1. Ca/W co-doped orthorhombic Pbcn HfO₂ with 6.25% Ca and 6.25% W on the cation sites, σ = 0, single SQS configuration, Hf₂₈Ca₂W₂O₆₄: PBEsol (remark: not checked against measurements) energy difference from the polar Pca2_1 phase, E − E(Pca2_1) 44.8 meV per formula unit